Crystal	System	Method	ω_harm (64-site cell, 1 k-point) [cm^-1]
c-silicon	bismuth–nitrogen complex (Bi_Si–N_Si), charge 0, C3v symmetry, local vibrational mode: the only one, 2-fold degenerate	PBEsol at r2SCAN's lattice	678